DFT results

With PBEsol, we obtain for silver copper iodide (AgCu2I4) (P-42m, #111) ((001) in-plane biaxial strain of -1.2%) an energy relative to the unstrained cell of 0.868 meV/atom and a mean in-plane stress, positive in tension of -0.354 GPa.
With r²SCAN+D3(BJ), we obtain for Sr2Ca4TeS5 (C2, #5) a mean electronic relative permittivity of 4.730 and a long-wavelength refractive index (mean over directions) of 2.175.
With HSE06+BSE, we obtain for AlB2N3 (Imm2) a refractive index at 589 nm with excitons of 2.224.
With HSE06, we obtain for intermetallic V4GaSn (P4/mmm, #123) a volume of 14.5 Å³ per atom.
Calculations on SrCaCuGa (R3m) with SevenNet-l3i5 (machine-learned potential) yield a lowest optical phonon at the zone centre (negative if imaginary) of 79.86 cm⁻¹.
With rev-vdW-DF2, we obtain for Cs4GaBr5 (I4) (remark: doubtful) a mean electron effective mass of 0.90 electron masses.
Calculations on intermetallic PtAgCu (I4mm, #107) with r²SCAN yield a volume of 14.6 Å³ per atom.
With PBEsol, we obtain for erbium platinum phosphide (ErPtP) (F-43m, #216) a volume of 19.9 Å³ per atom.
Calculations on Al2Te2ClBr (Cm, #8) with r²SCAN+D3(BJ) yield a hole mass (harmonic mean over directions) of 0.467 m_e.
With r²SCAN, we obtain for beta-strontium cyanamide ([11-20]–[0001] shear strain: +3.6%) an energy relative to the unstrained cell of 0.276 meV/atom and a shear stress of 0.141 GPa.
With HSE06, we obtain for GeSi3 (P-4m2) a calculated smallest direct gap of 1.254 eV.
With PBEsol, we obtain for AgPS (Pnma, #62) a calculated band gap of 0.00 eV.
Calculations on CsNaPH (P3m1) with r²SCAN+D4 (remark: without LO-TO splitting) yield a highest zone-center phonon frequency of 2241 cm⁻¹.
Calculations on tungsten silicide (WSi) (P4/nmm, #129) with WC yield a lowest optical phonon at the zone centre (negative if imaginary) of 170.9 cm⁻¹.
Calculations on K2Li4PSb (Pmm2, #25) with HISS+SOC yield a bulk modulus of 21 GPa.
With r²SCAN+rVV10, we obtain for cadmium manganese selenide (Cd3MnSe4) (R3m, #160) (remark: not the ground state) a mean electron effective mass of 0.09 electron masses.